Formula  Symmetry  System  Functional  e²qQ/h (⁹¹Zr) [MHz]  η$_{EFG}$  Voronoi spin population of the atom [electrons]  Spin-up minus spin-down s occupation in the atom's PAW sphere [electrons]  Spin-up minus spin-down p occupation in the atom's PAW sphere [electrons]  d-orbital spin population in the atom's PAW sphere [electrons]
monoclinic ZrO$_2$  P2$_1$/c  pair made of an oxygen vacancy and a lanthanum substitutional on zirconium, charge +2, spin 1/2, on the O site with 3 Zr at a mean 2.09 Å, about C1 symmetry, nucleus: Zr with 6 O at 1.98 to 2.15 Å, 2.15 Å from the atom with the most spin  hybrid DFT (HSE06)  54.1  0.32  -0.024  -0.003  -0.001  -0.018